First-principles data

With r²SCAN, we obtain for Si: the Si(001) surface with 2 F and 1 Si added, structure 62eeec an energy change from the start of -3.24 eV.